crystal	case	functional	remark	Al 2p chemical shift from the average binding energy in the bulk-like region of the amorphous Al<sub>2</sub>O<sub>3</sub> in the absence of the defect [eV]
bilayer of a-ZrO<sub>2</sub> on top of a-Al<sub>2</sub>O<sub>3</sub>	Al atom (bonded to 4 O at 1.76 to 1.82 Å; 2.7 Å from the defect's centre; 3.1 Å into the amorphous Al2O3 from the interface) at an O vacancy (charge +2; 4.2 Å into the amorphous Al2O3 from the interface) in a stack	HSE06 ΔSCF	atoms' shifts narrowly missed their lab check; one small model of the interface; includes a wider rearrangement of the stack; the frozen core made Al's shifts 12% off in test molecules	0.24